r²SCAN+rVV10 run on Ta14S29 (P1) finished: max. atomic moment = 0.28 Bohr magnetons, magnetization = 0.00 T, Fermi-level spin polarization magnitude = 0.00 %, magnetic energy difference ΔE = E_other − E_FM (lowest-energy other order) = -7 meV per magnetic atom
DFT-r2SCAN run on cobalt osmium silicide CoOs₃Si₄ (Im3̄m, #229) (remark: the magnetic order is undecided) finished: max. atomic moment = 1.10 Bohr magnetons, magnetization = 0.11 T, Fermi-level spin polarization magnitude = 53 %, magnetic energy difference ΔE = E_other − E_FM (lowest-energy other order) = 3 meV per magnetic atom
DFT-r2SCAN run on Co₅Au₂Ga₂ intermetallic (I4/mmm, #139) (remark: the magnetic order is undecided) finished: max. atomic moment = 2.19 Bohr magnetons, magnetization = 0.82 T, Fermi-level spin polarization magnitude = 35 %, magnetic energy difference ΔE = E_other − E_FM (lowest-energy other order) = 1 meV per magnetic atom
r²SCAN+U run on B₂FeMoO₆ (R3̄, #148) finished: max. atomic moment = 4.05 Bohr magnetons, magnetization = 0.24 T, magnetic energy difference ΔE = E_other − E_FM (lowest-energy other order) = -100 meV per magnetic atom
DFT-r2SCAN run on CsCl-type LaCd (Pm-3m) finished: max. atomic moment = 0.21 Bohr magnetons, magnetization = 0.09 T, Fermi-level spin polarization magnitude = 33 %, magnetic energy difference ΔE = E_other − E_FM (lowest-energy other order) = 14 meV per magnetic atom
DFT-r2SCAN run on melanothallite (Cl₂Cu₂O) finished: max. atomic moment = 0.57 Bohr magnetons, magnetization = 0.00 T, magnetic energy difference ΔE = E_other − E_FM (lowest-energy other order) = -20 meV per magnetic atom [experiment: ordered moment = 0.64 μB (for Cu, powder neutron diffraction)]
DFT-r2SCAN run on cerium terbium selenide CeTbSe₃ (Fddd, #70) (remark: 4f moments left out; the magnetic order is undecided) finished: max. atomic moment = 1.02 Bohr magnetons, magnetization = 0.00 T, magnetic energy difference ΔE = E_other − E_FM (lowest-energy other order) = -1 meV per magnetic atom
DFT-r2SCAN run on MgNi2 (Fd-3m) finished: max. atomic moment = 0.33 Bohr magnetons, magnetization = 0.18 T, Fermi-level spin polarization magnitude = 34 %, magnetic energy difference ΔE = E_other − E_FM (lowest-energy other order) = 5 meV per magnetic atom